Computed values

Calculations on a (1 0 0)-oriented HfO4W surface (space group P4/nmm) (film thickness 5.3 Å) with PBEsol (remark: doubtful: the cells may differ in a second way, such as a distortion that only some of them made, so their differences needn't come from the stated change) yield a work function φ of 3.35 eV.